Computed values

1. β-Si3N4(0001) with 6.0 F and 6.0 NH per nm², recoil ejection of NH from the surface, 12.06 eV of recoil energy imparted along the outward normal to the entire NH moiety, attached via 2 N–Si bonds with its N lying 1.32 Å beneath the topmost atom, 1.50 nm² simulation cell, 0 K, single run: r2SCAN molecular dynamics NH height at 65.06 fs relative to its initial position 3.51 Å, NH height at 84.9 fs relative to its initial position 4.01 Å, NH height at 105.01 fs relative to its initial position 4.51 Å